Computed values

GGA-PBEsol run on Mn3V3C (No. 227), (111) face finished: surface energy = 3.02 J m⁻²
r²SCAN run on Ta2Co3Ni (R-3m), (20-25) surface finished: surface energy = 2.91 J m⁻²
r2SCAN+rVV10 run on Tl2Se (No. 194), (0001) face finished: surface energy = 0.15 J m⁻²
r2SCAN+rVV10 run on Mo2OBr2Cl4 (No. 2), (001) face finished: surface energy = 0.13 J m⁻²
r²SCAN run on W2V3B4C3 (No. 187), (10-12) face finished: surface energy = 2.80 J m⁻²
r²SCAN run on Al8Fe4La (No. 1), (01-1) face finished: surface energy = 1.49 J m⁻²
r²SCAN run on In2ScKF6 (No. 225), (111) face (remark: perhaps lowered by a distortion) finished: surface energy = 0.34 J m⁻²
r²SCAN run on MgAl2O4 (I-42m), (112) surface finished: surface energy = 1.35 J m⁻² [lab value: MgAl2O4 (spinel, Fd-3m): mean surface energy 1.8 J/m² (surface enthalpy, average over faces, derived indirectly, oxide melt solution calorimetry)]
r²SCAN run on ZrNb2Fe5 (R3m), (12-32) surface finished: surface energy = 2.52 J m⁻²
r²SCAN run on PdFeSi (No. 62), (101) face finished: surface energy = 1.56 J m⁻²
r²SCAN run on SrNaAs (No. 129), (211) face finished: surface energy = 0.60 J m⁻²
r²SCAN run on HgAu2Cs2 (No. 139), (001) face finished: surface energy = 0.09 J m⁻²
r2SCAN+U run on Mn5SiO12 (P-1), (11-1) surface finished: surface energy = 1.12 J m⁻²
r²SCAN run on La3Cu2In3 (P-62m), (10-10) surface (remark: perhaps lowered by a distortion) finished: surface energy = 0.94 J m⁻²
r²SCAN run on AuGaSe2 (C2), (11-2) surface (remark: may be polar) finished: surface energy = 0.32 J m⁻²
r²SCAN run on GaAgS2 (No. 14), (001) face (remark: perhaps lowered by a distortion) finished: surface energy = 0.35 J m⁻²
r2SCAN+rVV10 run on Th5AuSiAs3 (Imm2), (010) surface finished: surface energy = 1.11 J m⁻²
r²SCAN run on AlPO4 (No. 62), (010) face finished: surface energy = 0.43 J m⁻²
r²SCAN run on Y6Fe3Ni (Cm), (001) surface finished: surface energy = 0.76 J m⁻²
r2SCAN+U run on MnSO4 (No. 63), (112) face finished: surface energy = 0.51 J m⁻²
r²SCAN run on W2Tl2O7 (No. 2), (101) face (remark: perhaps lowered by a distortion) finished: surface energy = 0.20 J m⁻²
r²SCAN run on MnMgCaP2 (No. 156), (0001) face finished: surface energy = 0.85 J m⁻²
GGA-PBEsol run on TiTaB2N (P3m1), (0001) surface finished: surface energy = 3.28 J m⁻²
r²SCAN run on Nb2VMn3 (R-3m), (21-31) surface finished: surface energy = 2.56 J m⁻²
r²SCAN run on Pt8Ni8Sc6Si7 (No. 225), (110) face finished: surface energy = 1.75 J m⁻²
r²SCAN run on Y4SbO4I (No. 12), (201) face (remark: perhaps lowered by a distortion) finished: surface energy = 0.73 J m⁻²
r²SCAN run on AlCu3Ti2 (No. 194), (11-21) face finished: surface energy = 2.09 J m⁻²
r²SCAN run on InCdPd2Co2Sc2 (No. 99), (001) face finished: surface energy = 1.54 J m⁻²
r²SCAN run on Mg3Be2C5N10 (No. 12), (11-2) face finished: surface energy = 0.53 J m⁻²
r²SCAN run on Ag2Cu(SO4)F2 (Cm), (010) surface finished: surface energy = 0.31 J m⁻²
r²SCAN run on orthorhombic Mn2B, (012) face finished: surface energy = 2.63 J m⁻²
r²SCAN run on B2 NiAl (Pm-3m), (211) surface, no spin finished: surface energy = 2.07 J m⁻²